| Crystal | Symmetry | System | Method | Remark | Result |
|---|---|---|---|---|---|
| Al | Fm$\bar{3}$m | substitutional Ti-P pair (both on Al sites), supercell of 108 sites, pair distance 4.66 Å, ideal sites 4.88 Å apart, 2 shared host neighbours | PBEsol on rescaled r2SCAN geometries | the same calculation in r2SCAN missed its lab check on indium's pairs in Cu and Ag; takes r2SCAN's k-mesh correction, which is too large for this functional | binding energy (positive if they attract) 0.038 eV |
| one Cu atom on suspended single-layer 1H-MoSe$_2$ with one O substituting for Se on the upper side | - | - | r2SCAN+rVV10 | this method missed its lab check | binding energy (at its deepest site, against the free atom, positive if bound) 1.63 eV; energy relative to bulk Cu (at its deepest site) 2.50 eV; energy relative to an adatom on the pristine sheet (at its deepest site) -0.01 eV |
| one Au atom on free-standing monolayer 1H-WS2 with one W vacancy | - | - | rev-vdW-DF2 on r2SCAN+rVV10 geometries | the same calculation in r2SCAN+rVV10 missed its lab check | binding energy (at its deepest site, against the free atom, positive if bound) 3.21 eV; energy relative to an adatom on the pristine sheet (at its deepest site) -2.39 eV |
| Ir | Fm$\bar{3}$m | interstitial-substitutional N-O pair, with O replacing Ir and displaced from the ideal lattice site,, pair at 2.36 Å in a cell of 108 lattice sites, no bridging host atoms, 3 Ir in the first shell of N, 3 in that of O | DFT-r2SCAN | not checked against measurements; may include binding to the vacancy beside O; the interaction reaches far, so further shells and periodic images may matter | binding energy (positive if they attract) 0.812 eV |
| single Ru adatom on a free-standing pristine 1H-MoTe$_2$ monolayer | - | - | r2SCAN+rVV10 | this method missed its lab check | binding energy (at its deepest site, against the free atom, positive if bound) 4.38 eV; energy relative to the free atom (at the transition state for passing through) -2.05 eV; energy relative to bulk Ru (at its deepest site) 2.29 eV; energy relative to bulk Ru (at the transition state for passing through) 4.63 eV |
| Ir single atom on free-standing 1L 1H-MoS$_2$ with an opposite-face S divacancy at minimum separation, at 2% biaxial tensile strain | - | - | r2SCAN+rVV10 | this method missed its lab check | binding energy (at its deepest site, against the free atom, positive if bound) 5.78 eV; energy relative to the free atom (at the transition state for passing through) -5.07 eV; energy relative to bulk Ir (at its deepest site) 1.81 eV; energy relative to bulk Ir (at the transition state for passing through) 2.51 eV; energy relative to an adatom on the pristine sheet (at its deepest site) -2.46 eV; energy relative to an adatom on the pristine sheet (at the transition state for passing through) -1.75 eV |
| Ag | Fm-3m | In-Rh pair (In on Ag's site and Rh on Ag's site), 108-site supercell | DFT-r2SCAN | this method missed its lab check on indium's pairs in Cu and Ag | binding energy (of the most stable configuration found, positive if they attract) 0.213 eV |
| one Ir atom on a free-standing trigonal-prismatic (1H) MoTe$_2$ monolayer lacking one Te atom in the upper face and the Te atom directly beneath it | - | - | RPBE on r2SCAN+rVV10 geometries | the same calculation in r2SCAN+rVV10 missed its lab check | binding energy (at its deepest site, against the free atom, positive if bound) 5.83 eV; energy relative to the free atom (at the transition state for passing through) -5.65 eV; energy relative to an adatom on the pristine sheet (at its deepest site) -3.10 eV; energy relative to an adatom on the pristine sheet (at the transition state for passing through) -2.93 eV |
| one K atom on defect-free freestanding single-layer 1T-PtSe$_2$ | - | - | HSE06+rVV10 on r2SCAN+rVV10 geometries | the same calculation in r2SCAN+rVV10 missed its lab check | binding energy (at its deepest site, against the free atom, positive if bound) 1.93 eV |
| one V atom on free-standing monolayer 1H-MoS2 with a vacancy of one Mo and three of its S neighbours (cut from the upper face) | - | - | r2SCAN+rVV10 | this method missed its lab check | binding energy (at its deepest site, against the free atom, positive if bound) 6.40 eV; energy relative to bulk V (at its deepest site) -1.49 eV; energy relative to an adatom on the pristine sheet (at its deepest site) -3.96 eV |
| Cu | Fm$\bar{3}$m | substitutional Ti-S pair (both on Cu sites), supercell of 108 sites, pair distance 3.35 Å, ideal sites 3.57 Å apart, 4 shared host neighbours | PBEsol on rescaled r2SCAN geometries | the same calculation in r2SCAN missed its lab check on indium's pairs in Cu and Ag | binding energy (positive if they attract) -0.131 eV |
| isolated Ni atom on unsupported graphene with a divacancy whose rim has 4 C sites occupied by N | - | - | r2SCAN+rVV10 | this method missed its lab check | binding energy (at its deepest site, against the free atom, positive if bound) 7.89 eV; energy relative to bulk Ni (at its deepest site) -3.04 eV; energy relative to an adatom on the pristine sheet (at its deepest site) -6.69 eV |
| one In atom on suspended single-layer 1H-WSe$_2$ with one O substituting for Se on the upper side | - | - | r2SCAN+rVV10 | this method missed its lab check | binding energy (at its deepest site, against the free atom, positive if bound) 1.33 eV; energy relative to the free atom (at the transition state for passing through) 4.41 eV; energy relative to bulk In (at its deepest site) 1.32 eV; energy relative to bulk In (at the transition state for passing through) 7.06 eV; energy relative to an adatom on the pristine sheet (at its deepest site) -0.50 eV; energy relative to an adatom on the pristine sheet (at the transition state for passing through) 5.24 eV |
| 1H-WSe$_2$ monolayer, free-standing, with one top-side Se point vacancy and one Mg atom | - | - | RPBE on r2SCAN+rVV10 geometries | the same calculation in r2SCAN+rVV10 missed its lab check | binding energy (at its deepest site, against the free atom, positive if bound) 0.62 eV; energy relative to an adatom on the pristine sheet (at its deepest site) -0.67 eV |
| 1H-MoTe$_2$ monolayer, free-standing, with one top-side Te point vacancy and one Pt atom | - | - | rev-vdW-DF2 on r2SCAN+rVV10 geometries | the same calculation in r2SCAN+rVV10 missed its lab check | binding energy (at its deepest site, against the free atom, positive if bound) 6.19 eV; energy relative to the free atom (at the transition state for passing through) -2.89 eV; energy relative to an adatom on the pristine sheet (at its deepest site) -2.67 eV; energy relative to an adatom on the pristine sheet (at the transition state for passing through) 0.63 eV |
| one Rh atom on free-standing monolayer 1H-MoS2 with one S vacancy in the upper face, at 4% biaxial tension | - | - | HSE06+rVV10 on r2SCAN+rVV10 geometries | the same calculation in r2SCAN+rVV10 missed its lab check | binding energy (at its deepest site, against the free atom, positive if bound) 4.82 eV; energy relative to the free atom (at the transition state for passing through) -2.54 eV; energy relative to an adatom on the pristine sheet (at its deepest site) -1.97 eV; energy relative to an adatom on the pristine sheet (at the transition state for passing through) 0.31 eV |
| CuAl2 | I4/mcm | H-N pair (interstitial H and interstitial N), θ phase structure, 96-site supercell | PBEsol on rescaled r2SCAN geometries | not checked against measurements | binding energy (of the most stable configuration found, positive if they attract) 0.098 eV |
| one Mo atom on a free-standing trigonal-prismatic (1H) MoTe$_2$ monolayer lacking one Te atom in the upper face and the Te atom directly beneath it | - | - | rev-vdW-DF2 on r2SCAN+rVV10 geometries | the same calculation in r2SCAN+rVV10 missed its lab check | binding energy (at its deepest site, against the free atom, positive if bound) 5.18 eV; energy relative to an adatom on the pristine sheet (at its deepest site) -4.00 eV |
| one Cu atom on defect-free freestanding single-layer 1T-HfSe$_2$ | - | - | rev-vdW-DF2 on r2SCAN+rVV10 geometries | the same calculation in r2SCAN+rVV10 missed its lab check | binding energy (at its deepest site, against the free atom, positive if bound) 2.54 eV |
| one Fe atom on free-standing monolayer 1H-MoTe2 with O in place of one Te of the upper face | - | - | RPBE on r2SCAN+rVV10 geometries | the same calculation in r2SCAN+rVV10 missed its lab check | binding energy (at its deepest site, against the free atom, positive if bound) 2.05 eV; energy relative to the free atom (at the transition state for passing through) -0.99 eV; energy relative to an adatom on the pristine sheet (at its deepest site) -1.07 eV; energy relative to an adatom on the pristine sheet (at the transition state for passing through) -0.01 eV |
| one Al atom on free-standing pristine monolayer MoS$_2$ in the 1H phase, under 4% biaxial tension | - | - | RPBE on r2SCAN+rVV10 geometries | the same calculation in r2SCAN+rVV10 missed its lab check | binding energy (at its deepest site, against the free atom, positive if bound) 1.58 eV; energy relative to the free atom (at the transition state for passing through) 0.79 eV |
| one Mn atom on free-standing pristine hexagonal bilayer SiO2 | - | - | HSE06+rVV10 on r2SCAN+rVV10 geometries | the same calculation in r2SCAN+rVV10 missed its lab check | binding energy (at its deepest site, against the free atom, positive if bound) 0.14 eV; energy relative to the free atom (at the transition state for passing through) 1.05 eV |
| Fe adatom on a free-standing 1T-SnS$_2$ monolayer containing a single top-layer S vacancy | - | - | HSE06+rVV10 on r2SCAN+rVV10 geometries | the same calculation in r2SCAN+rVV10 missed its lab check | binding energy (at its deepest site, against the free atom, positive if bound) 3.73 eV; energy relative to the free atom (at the transition state for passing through) -1.16 eV; energy relative to an adatom on the pristine sheet (at its deepest site) -0.74 eV; energy relative to an adatom on the pristine sheet (at the transition state for passing through) 1.82 eV |
| Zr adatom on a free-standing 1T-PtSe$_2$ monolayer containing a single top-layer Se vacancy | - | - | rev-vdW-DF2 on r2SCAN+rVV10 geometries | the same calculation in r2SCAN+rVV10 missed its lab check; a lower state that displaces an atom of the sheet isn't counted | binding energy (at its deepest site, against the free atom, positive if bound) 7.54 eV; energy relative to an adatom on the pristine sheet (at its deepest site) -3.47 eV |
| one Pb atom on free-standing monolayer h-BN with a single B vacancy whose 3 rim atoms are replaced by O | - | - | HSE06+rVV10 on r2SCAN+rVV10 geometries | the same calculation in r2SCAN+rVV10 missed its lab check | binding energy (at its deepest site, against the free atom, positive if bound) 0.58 eV; energy relative to the free atom (at the transition state for passing through) 5.58 eV; energy relative to an adatom on the pristine sheet (at its deepest site) -0.07 eV; energy relative to an adatom on the pristine sheet (at the transition state for passing through) 6.09 eV |
| single Ga adatom on a free-standing pristine 1H-TaS$_2$ monolayer | - | - | r2SCAN+rVV10 on rev-vdW-DF2 geometries | this method missed its lab check; noisy, as this method makes the sheet falsely magnetic | binding energy (at its deepest site, against the free atom, positive if bound) 3.06 eV; energy relative to the free atom (at the transition state for passing through) 1.71 eV |
| one Rh atom on free-standing pristine monolayer 1H-TaS2 | - | - | rev-vdW-DF2 | the same calculation in r2SCAN+rVV10 missed its lab check | binding energy (at its deepest site, against the free atom, positive if bound) 5.07 eV; energy relative to the free atom (at the transition state for passing through) -2.38 eV; energy relative to bulk Rh (at its deepest site) 1.04 eV; energy relative to bulk Rh (at the transition state for passing through) 3.73 eV |
| Sb adatom on a free-standing 1T-HfSe$_2$ monolayer containing a single top-layer Se vacancy | - | - | HSE06+rVV10 on r2SCAN+rVV10 geometries | the same calculation in r2SCAN+rVV10 missed its lab check; may not be converged | binding energy (at its deepest site, against the free atom, positive if bound) 3.67 eV; energy relative to the free atom (at the transition state for passing through) 0.37 eV; energy relative to an adatom on the pristine sheet (at its deepest site) -3.14 eV; energy relative to an adatom on the pristine sheet (at the transition state for passing through) 0.90 eV |
| one In atom on free-standing monolayer 1T-PtSe2 with one Se vacancy in the upper face | - | - | RPBE on r2SCAN+rVV10 geometries | the same calculation in r2SCAN+rVV10 missed its lab check; may not be converged | binding energy (at its deepest site, against the free atom, positive if bound) 1.75 eV; energy relative to an adatom on the pristine sheet (at its deepest site) -0.66 eV |
| Ru | P6$_3$/mmc | complex formed by two interstitial carbon atoms, periodic simulation cell of 96 sites | DFT-r2SCAN | not checked against measurements; may not be converged with the cell's size; may not be converged with the k-mesh | binding energy (of the most stable configuration found, positive if they attract) 0.031 eV |
| one Ti atom on suspended single-layer 1H-MoSe$_2$ with a vacancy cluster of one Mo plus three nearest-neighbour Se atoms, cut from the top face | - | - | r2SCAN+rVV10 | this method missed its lab check | binding energy (at its deepest site, against the free atom, positive if bound) 6.61 eV; energy relative to the free atom (at the transition state for passing through) -5.69 eV; energy relative to bulk Ti (at its deepest site) -1.73 eV; energy relative to bulk Ti (at the transition state for passing through) -0.81 eV; energy relative to an adatom on the pristine sheet (at its deepest site) -4.63 eV; energy relative to an adatom on the pristine sheet (at the transition state for passing through) -3.71 eV |
| single Sb adatom on a free-standing pristine 1H-WSe$_2$ monolayer | - | - | rev-vdW-DF2 on r2SCAN+rVV10 geometries | the same calculation in r2SCAN+rVV10 missed its lab check | binding energy (at its deepest site, against the free atom, positive if bound) 0.30 eV; energy relative to the free atom (at the transition state for passing through) 4.84 eV |